First-principles data

Calculations on MgCdAg$_2$ in Fm-3m with LAK yield a mean density of states in a window of roughly ±0.2 eV centred on E$_F$ of 0.267 states/eV per atom and an average Fermi velocity of 14.11 10⁵ m/s.

Calculations on W5Mo4 in I4/mmm (at 5 GPa) with r2SCAN meta-GGA yield a mean density of states in a window of roughly ±0.2 eV centred on E$_F$ of 0.452 states/eV per atom.

With GGA-PBEsol, we obtain for TiGa in P4/mmm (on the lattice of TiAl) (remark: doubtful) a mean density of states in a window of roughly ±0.2 eV centred on E$_F$ of 0.827 states/eV per atom.

With HSE06 hybrid DFT, we obtain for WAgNi$_4$ in F-43m a mean density of states in a window of roughly ±0.2 eV centred on E$_F$ of 0.700 states/eV per atom.

Calculations on Ti2NSb in P63/mmc with HSE06 hybrid DFT yield a mean density of states in a window of roughly ±0.2 eV centred on E$_F$ of 0.349 states/eV per atom.

With DFT-LDA, we obtain for Y$_4$AuZn in P4/mmm a mean density of states in a window of roughly ±0.2 eV centred on E$_F$ of 1.496 states/eV per atom.

With HSE06 hybrid DFT, we obtain for Sr2Cu2InSi in P4mm a mean density of states in a window of roughly ±0.2 eV centred on E$_F$ of 0.358 states/eV per atom.

Calculations on Pt$_6$SnSb in Fm-3m with HSE06 hybrid DFT yield a mean density of states in a window of roughly ±0.2 eV centred on E$_F$ of 0.296 states/eV per atom.